Formula; Space group; Theory; Result
AgCl₆K₃Tl₂; C2/m; r2SCAN + spin-orbit coupling; "VB spin splitting 0.00 meV; spin-splitting parameter α of the valence band 0.00 eV Å; CB spin splitting 0.00 meV; coefficient α of the linear-in-k spin splitting in the conduction band 0.00 eV Å"
InPO4; C2221; r2SCAN + spin-orbit coupling; "VB spin splitting 1 meV; CB spin splitting 0.00 meV"
Sr2HfCl8; C2/m; r2SCAN + spin-orbit coupling; "VB spin splitting 0.00 meV; spin-splitting parameter α of the valence band 0.00 eV Å; CB spin splitting 0.00 meV; coefficient α of the linear-in-k spin splitting in the conduction band 0.00 eV Å"
Rb2AgSrCl5; Cmc21; r2SCAN + spin-orbit coupling; "VB spin splitting 31 meV; spin-splitting parameter α of the valence band 0.39 eV Å; CB spin splitting 0.00 meV"
PtF4; Cmce; r2SCAN + spin-orbit coupling; "VB spin splitting 0.00 meV; spin-splitting parameter α of the valence band 0.00 eV Å; CB spin splitting 0.00 meV; coefficient α of the linear-in-k spin splitting in the conduction band 0.00 eV Å"
AuK₅Sb₂; R3̄m; r2SCAN + spin-orbit coupling; "VB spin splitting 0.00 meV; spin-splitting parameter α of the valence band 0.00 eV Å; CB spin splitting 0.00 meV; coefficient α of the linear-in-k spin splitting in the conduction band 0.00 eV Å"
K3Y2BiO6; C2/m; r2SCAN + spin-orbit coupling; "VB spin splitting 0.00 meV; spin-splitting parameter α of the valence band 0.00 eV Å; CB spin splitting 0.00 meV; coefficient α of the linear-in-k spin splitting in the conduction band 0.00 eV Å"
C₁₇H₁₅NO₂S; P1̄; r2SCAN + spin-orbit coupling; "VB spin splitting 0.00 meV; spin-splitting parameter α of the valence band 0.00 eV Å; CB spin splitting 0.00 meV; coefficient α of the linear-in-k spin splitting in the conduction band 0.00 eV Å"
LuCl₃ (lutetium chloride); C2/m; r2SCAN + spin-orbit coupling; "VB spin splitting 0.00 meV; spin-splitting parameter α of the valence band 0.00 eV Å; CB spin splitting 0.00 meV; coefficient α of the linear-in-k spin splitting in the conduction band 0.00 eV Å"
beta-lithium nitride; -; r2SCAN + spin-orbit coupling; "VB spin splitting 0.00 meV; spin-splitting parameter α of the valence band 0.00 eV Å; CB spin splitting 0.00 meV; coefficient α of the linear-in-k spin splitting in the conduction band 0.00 eV Å"
Cs3O(NO2); I4cm; r2SCAN + spin-orbit coupling; "VB spin splitting 14 meV; CB spin splitting 0.00 meV"
WMoSe4; P-3m1; r2SCAN + spin-orbit coupling; "VB spin splitting 0.00 meV; spin-splitting parameter α of the valence band 0.00 eV Å; CB spin splitting 0.00 meV; coefficient α of the linear-in-k spin splitting in the conduction band 0.00 eV Å"
BaCd₂K₂Te₄; C2/m; r2SCAN + spin-orbit coupling; "VB spin splitting 0.00 meV; spin-splitting parameter α of the valence band 0.00 eV Å; CB spin splitting 0.00 meV; coefficient α of the linear-in-k spin splitting in the conduction band 0.00 eV Å"
C₁₃H₂₁ClO₄; P1̄; r2SCAN + spin-orbit coupling; "VB spin splitting 0.00 meV; spin-splitting parameter α of the valence band 0.00 eV Å; CB spin splitting 0.00 meV; coefficient α of the linear-in-k spin splitting in the conduction band 0.00 eV Å"
BaGa₂O₄ (barium gallate); P6₃22; r2SCAN + spin-orbit coupling; "VB spin splitting 0.00 meV; CB spin splitting 0.00 meV"
CClNPbS; Pnma; r2SCAN + spin-orbit coupling; "VB spin splitting 0.00 meV; spin-splitting parameter α of the valence band 0.00 eV Å; CB spin splitting 0.00 meV; coefficient α of the linear-in-k spin splitting in the conduction band 0.00 eV Å"
MgGeBr4; C2/m; r2SCAN + spin-orbit coupling; "VB spin splitting 0.00 meV; spin-splitting parameter α of the valence band 0.00 eV Å; CB spin splitting 0.00 meV; coefficient α of the linear-in-k spin splitting in the conduction band 0.00 eV Å"
C₃₀H₃₂N₆O₂; P1̄; r2SCAN + spin-orbit coupling; "VB spin splitting 0.00 meV; spin-splitting parameter α of the valence band 0.00 eV Å; CB spin splitting 0.00 meV; coefficient α of the linear-in-k spin splitting in the conduction band 0.00 eV Å"
F₂O₃WZn; Cmcm; r2SCAN + spin-orbit coupling; "VB spin splitting 0.00 meV; spin-splitting parameter α of the valence band 0.00 eV Å; CB spin splitting 0.00 meV; coefficient α of the linear-in-k spin splitting in the conduction band 0.00 eV Å"
As₂K₃Li₃; R3̄m; r2SCAN + spin-orbit coupling; "VB spin splitting 0.00 meV; spin-splitting parameter α of the valence band 0.00 eV Å; CB spin splitting 0.00 meV; coefficient α of the linear-in-k spin splitting in the conduction band 0.00 eV Å"
o'-phosphorus pentoxide; Pnma; r2SCAN + spin-orbit coupling; "VB spin splitting 0.00 meV; spin-splitting parameter α of the valence band 0.00 eV Å; CB spin splitting 0.00 meV; coefficient α of the linear-in-k spin splitting in the conduction band 0.00 eV Å"
BaCaTe₂; I4₁/amd; r2SCAN + spin-orbit coupling; "VB spin splitting 0.00 meV; spin-splitting parameter α of the valence band 0.00 eV Å; CB spin splitting 0.00 meV; coefficient α of the linear-in-k spin splitting in the conduction band 0.00 eV Å"
PdSe₄Sn; C2/m; r2SCAN + spin-orbit coupling; "VB spin splitting 0.00 meV; spin-splitting parameter α of the valence band 0.00 eV Å; CB spin splitting 0.00 meV; coefficient α of the linear-in-k spin splitting in the conduction band 0.00 eV Å"
AgAlGeO₄; I4̄; r2SCAN + spin-orbit coupling; "VB spin splitting 54 meV; CB spin splitting 0.00 meV"
AuBi₃O₆; P2/m; r2SCAN + spin-orbit coupling; "VB spin splitting 0.00 meV; spin-splitting parameter α of the valence band 0.00 eV Å; CB spin splitting 0.00 meV; coefficient α of the linear-in-k spin splitting in the conduction band 0.00 eV Å"
BaCdO₄Sr₂; Cmcm; r2SCAN + spin-orbit coupling; "VB spin splitting 0.00 meV; spin-splitting parameter α of the valence band 0.00 eV Å; CB spin splitting 0.00 meV; coefficient α of the linear-in-k spin splitting in the conduction band 0.00 eV Å"
ScGaO3; C2/c; r2SCAN + spin-orbit coupling; "VB spin splitting 0.00 meV; spin-splitting parameter α of the valence band 0.00 eV Å; CB spin splitting 0.00 meV; coefficient α of the linear-in-k spin splitting in the conduction band 0.00 eV Å"
BrSbTe; P3m1; r2SCAN + spin-orbit coupling; "VB spin splitting 100 meV; spin-splitting parameter α of the valence band 1.3 eV Å; CB spin splitting 17 meV; coefficient α of the linear-in-k spin splitting in the conduction band 0.73 eV Å"
BaAg4Te3; P4/mmm; r2SCAN + spin-orbit coupling; "VB spin splitting 0.00 meV; spin-splitting parameter α of the valence band 0.00 eV Å; CB spin splitting 0.00 meV; coefficient α of the linear-in-k spin splitting in the conduction band 0.00 eV Å"
AgCl₆TlZr; P3̄1c; r2SCAN + spin-orbit coupling; "VB spin splitting 0.00 meV; spin-splitting parameter α of the valence band 0.00 eV Å; CB spin splitting 0.00 meV; coefficient α of the linear-in-k spin splitting in the conduction band 0.00 eV Å"
BiMoO₆Sc; P3̄1c; r2SCAN + spin-orbit coupling; "VB spin splitting 0.00 meV; spin-splitting parameter α of the valence band 0.00 eV Å; CB spin splitting 0.00 meV; coefficient α of the linear-in-k spin splitting in the conduction band 0.00 eV Å"
AgF₆KPt; P3̄1c; r2SCAN + spin-orbit coupling; "VB spin splitting 0.00 meV; spin-splitting parameter α of the valence band 0.00 eV Å; CB spin splitting 0.00 meV; coefficient α of the linear-in-k spin splitting in the conduction band 0.00 eV Å"